Simulation summary

Zr4TiZn [Cmmm], (100) surface, 10.8 Å film by DFT-HSE06 → calculated band gap 0.00 eV
PbGeSi16C2 [Cm] by SevenNet-0 (machine-learned potential) → elastic Debye temperature 362.5 K
Nb3V4Sn2 [P-3m1], (11-20) face, film thickness 6.7 Å by DFT-HSE06 → work function 4.33 eV
Sc3RhAu2 [P4/mmm] by DFT-r2SCAN → lattice constant a 3.304 Å, lattice constant c 10.13 Å, density 9.482 g/cm³, mean distance to the nearest neighbour 2.865 Å, shortest distance between two atoms 2.819 Å